DFT results

V2AlC MAX phase in P63/mmc | PBEsol | calculated bandgap energy 0.00 eV [experiment: band gap 0 eV (MAX phase, a metal, no gap)]
ScFeSiSe in C2/m, monoclinic, 2/2 superlattice | r²SCAN | mass density 4.902 g/cm^3 | ⟨dNN⟩ 2.516 Å | cell parameter a 20.89 Å | unit-cell parameter b 3.746 Å | length of lattice vector c 7.230 Å | angle β between the conventional lattice vectors a and c 95.27 deg
ScAu in Pmma, orthorhombic | PBEsol | mass density 10.63 g/cm^3 | ⟨dNN⟩ 2.858 Å | cell parameter a 4.725 Å | unit-cell parameter b 3.322 Å | length of lattice vector c 4.813 Å | average distance from Sc to its 12 nearest neighbors 3.039 Å
CaTiSb2 in R-3m, rhombohedral | WC | DOS within ~0.4 eV of EF 0.512 states/eV per atom
V2CoNiSi2 in P-6m2, hexagonal, 1/1 superlattice | vdW-DF3-opt1 | calculated bandgap energy 0.00 eV
ordered Ta0.5Nb0.5CrC in P3m1, trigonal | r²SCAN | formation energy -0.20 eV atom⁻¹
Ti2PSe2, sheet, two layers, parallel, Se over Ti | r²SCAN | WF 5.44 eV
Ag4Au2InSn in P3m1, trigonal, 1/1 superlattice | WC | DOS within ~0.4 eV of EF 0.297 states/eV per atom
Zr2TaBi in P4/mmm, tetragonal | PET-MAD-S 1.6 (machine-learned potential) | V/N 22.1 Å³ per atom
CuAgAlFeS4 in P2, monoclinic, 2/2 superlattice | SevenNet-l3i5 (machine-learned potential) (remark: not the ground state) | V/N 20.2 Å³ per atom
Ni3GaTe2, sheet, two layers, turned 180°, Te over Ga | HISS | DOS within ~0.2 eV of EF 0.380 states/eV per atom
Hf2Ti3Rh in R-3m, rhombohedral | r²SCAN | DOS within ~0.4 eV of EF 1.210 states/eV per atom
ScNbCN in P-6m2, hexagonal, 2/2 superlattice | HSE06 | calculated bandgap energy 0.00 eV
ordered AlGaSe1.5S0.5Te in Cm, monoclinic, 1/1 superlattice | PBEsol+D3 (remark: doubtful: it includes the strain energy of another functional's geometry) | formation energy -0.61 eV atom⁻¹
SnAu in P6/mmm, hexagonal, 3/3 superlattice | LDA | DOS within ~0.4 eV of EF 0.458 states/eV per atom
Zr4Ag in I4/mmm | HSE06 | calculated bandgap energy 0.00 eV
Cd2Mg4S2Te3Se in Cm, monoclinic | PET-OMAD-S (machine-learned potential) | B0 43 GPa
PtMg3 in Pm-3m, cubic | PBEsol (remark: doubtful) | k (589 nm) 3.992
ordered Zn0.5Cd0.5CN2 in R-3m, rhombohedral, 2/2 superlattice | HSE03 | energy at which optical absorption first reaches 10 per micrometre 4.991 eV | reflectance (589 nm) 12.91 % | RI at 589 nm 2.121 | k (589 nm) 0.000 | RI at 193 nm 2.151 | k (193 nm) 1.199
La2Lu2SiGeO in I4mm, tetragonal, 1/1 superlattice | SevenNet-l3i5 (machine-learned potential) | Debye temperature derived from elastic moduli 246.7 K
rock-salt SnTe in Fm-3m | RPA@r2SCAN | formation energy -0.25 eV atom⁻¹ [experiment: formation enthalpy -60.7 kJ/mol (298 K)]
ordered Rb0.5K0.5NbO3 in Amm2, orthorhombic, 1/1 superlattice | PBEsol (remark: doubtful) | directional harmonic mean hole mass ⟨1/mh*⟩⁻¹ 1.599 mₑ
ordered Na0.5Li0.5TiS2 in P21/m, monoclinic, 2/2 superlattice | SevenNet-l3i5 (machine-learned potential) | formation energy -1.39 eV atom⁻¹
Ge2BiAsSe2 in Cm, 1 + 1 superlattice | rev-vdW-DF2 | formation energy -0.06 eV atom⁻¹
BaSrAu2Si2 in P-6m2, 3 + 3 superlattice | r²SCAN | mass density 7.246 g/cm^3 | ⟨dNN⟩ 2.810 Å | cell parameter a 4.308 Å | length of lattice vector c 28.88 Å | average distance from Sr to its 12 nearest neighbors 3.384 Å | average distance from Ba to its 12 nearest neighbors 3.539 Å
NbPd2 in Immm, orthorhombic | SevenNet-l3i5 (machine-learned potential) | formation energy -0.42 eV atom⁻¹
Zr4NiCo in I422, tetragonal | MACE-MPA-0 (machine-learned potential) | V/N 18.6 Å³ per atom
AlGaTe3 in Pmm2, orthorhombic, 2/2 superlattice | PBE0 | calculated bandgap energy 2.58 eV
Ti6NbMoCu4 in Pmmm, 1 + 1 superlattice | HSE06 | calculated bandgap energy 0.00 eV
Ta2NbW3 in R-3m | r²SCAN | V/N 17.6 Å³ per atom
ScAgCuIn in F-43m, cubic | PET-MAD-S 1.6 (machine-learned potential) | B0 84 GPa
ordered Sn0.5Si0.5O2 in Cmmm, orthorhombic | r²SCAN | V/N 9.9 Å³ per atom